{"compound": "hexagonal close-packed Zr", "system": "(21-30) facet", "method": "r2SCAN+D4", "work function [eV]": 3.3, "measured": "Zr (P63/mmc): work function = 4.05 eV (thermionic)"}
{"compound": "AgMgGaSe3 (silver magnesium gallium selenide)", "space_group": "Cm", "system": "(010) facet", "method": "r2SCAN", "surface energy [J/m²]": 0.3}